Computed values

According to r²SCAN, Li substituting for Mg (4-fold site) in Mg5ZnGa2 (P63/mmc) (1 in 30) has a density of states within about 0.4 eV of the Fermi level of 0.249 states/eV per atom.
According to PBEsol, Ni4Sr2GeSi (P-3m1, trigonal) has a density of states within about 0.4 eV of the Fermi level of 0.607 states/eV per atom.
At the r²SCAN level, La at the Ba position in Cu6Ba2P3 (P-62m, hexagonal) (1/6 substitution) shows a density of states within about 0.4 eV of the Fermi level of 0.232 states/eV per atom.
At the r2SCAN+rVV10 level, FeZrScGe2 (C2/m, monoclinic) shows a density of states within about 0.4 eV of the Fermi level of 0.657 states/eV per atom.
At the r²SCAN level, Si at the Al position (site 3 of 3) in Al3Au8 (R-3c, rhombohedral) (1/12 substitution) shows a density of states within about 0.4 eV of the Fermi level of 0.195 states/eV per atom.
According to HSE06+D3(BJ), Se at the S position (site 4 of 5) in Mo3ZrS5Te3 (P3m1, trigonal) (1/20 substitution) has a density of states within about 0.4 eV of the Fermi level of 0.141 states/eV per atom, a spin polarisation near the Fermi level of 20.25 %, a net spin moment of the cell of 3.508 μB and a largest spin moment on one atom of 0.357 μB.
At the HSE06 level, Au at the Cu position in SnCuTi2 (P4/mmm, tetragonal) (1/8 substitution) shows a density of states within about 0.4 eV of the Fermi level of 0.708 states/eV per atom.
At the AM05 level, a neutral W-on-Hf antisite defect in Zn4WHf (F-43m, cubic) (24-atom simulation cell) shows a density of states within about 0.4 eV of the Fermi level of 0.452 states/eV per atom.
At the r²SCAN level, Sc at the Hf position in Zn2NbHf (P4/mmm, tetragonal) (1/8 substitution) shows a density of states within about 0.4 eV of the Fermi level of 0.592 states/eV per atom.
At the PBEsol level, Ni substituting for V in VNbO4 (Pbcn) (1 in 8) shows a density of states within about 0.4 eV of the Fermi level of 0.385 states/eV per atom, a spin polarisation near the Fermi level of 52.37 %, a net spin moment of the cell of 14.5 μB and a largest spin moment on one atom of 1.377 μB.
At the mBEEF level, a neutral Ti-on-Ta antisite (site 1 of 2) in TiTa2NbC3 (R3m) (28-atom cell) shows a density of states within about 0.4 eV of the Fermi level of 0.501 states/eV per atom.
According to rev-vdW-DF2, Bi substituting for As in Cu3AsSe4 (I-42m) (1 in 4) has a density of states within about 0.4 eV of the Fermi level of 0.530 states/eV per atom.